{"compound": "tetragonal Ag6SrSi2", "space_group": "No. 123", "method": "r²SCAN", "average Bader volume per Sr atom [Å3]": 18.1, "average Bader volume per Ag atom [Å3]": 18.9, "average Bader volume per Si atom [Å3]": 19.6}
{"compound": "tetragonal Au2AgO4", "space_group": "No. 88", "method": "r²SCAN", "electron band mass [m₀]": 4.20}
{"compound": "triclinic copper(II) hexafluoroantimonate (CuSb2F12)", "space_group": "No. 2", "method": "r2SCAN+rVV10", "bulk modulus B [GPa]": 29}
{"compound": "orthorhombic ZnSr2Se3", "space_group": "No. 62", "method": "r2SCAN+rVV10 shifted to the HSE06 gap", "a-axis refractive index at 589 nm": 2.49, "refractive index for 589 nm light polarised parallel to the b-axis": 2.50, "refractive index n in the crystallographic c direction at λ = 589 nm": 2.49}
{"compound": "triclinic C6H13Cl2CoN5O4", "space_group": "No. 2", "method": "r2SCAN+rVV10", "me* along a [m₀]": 5.3}
{"compound": "lanthanum orthoferrite (LaFeO3)", "method": "r2SCAN+U", "splitting between the top valence band and the next same-spin band [eV]": 0.00}
{"compound": "orthorhombic IrRhMoV", "space_group": "No. 47", "method": "r²SCAN", "real part of the dielectric function at 633 nm": 4.4, "imaginary permittivity ε″ at 633 nm": 44}
{"compound": "orthorhombic Co2LaSi", "space_group": "No. 63", "method": "r²SCAN", "second-order elastic constant C44 [GPa]": 52.3, "second-order elastic constant C55 [GPa]": 51.7, "second-order elastic constant C66 [GPa]": 43.7}